We ran rev-vdW-DF2 on Co(CO)4 on Co/Si-terminated CoSi2(110) (remark: a pose with a barely broken bond is lower; some starts fell apart, so it may be short-lived) and found that its shortest bond from adsorbate Co to surface Si is 2.42 Å, its shortest bond from adsorbate C to surface Co is 2.04 Å, its shortest bond from adsorbate C to surface Si is 2.13 Å, its shortest bond from adsorbate O to surface Co is 2.12 Å, its longest Co-C bond length within the adsorbate is 1.88 Å and its longest C-O bond length within the adsorbate is 1.21 Å.
When CoH(PF3) on Co/Si-terminated CoSi(100) is calculated with rev-vdW-DF2, the shortest bond from adsorbate Co to surface Si is 2.20 Å, the shortest bond from adsorbate Co to surface Co is 2.51 Å, the shortest bond from adsorbate H to surface Co is 1.65 Å, the Co-P bond length within the adsorbate is 2.05 Å, the longest F-P bond length within the adsorbate is 1.60 Å and the Co-H bond length within the adsorbate is 1.67 Å.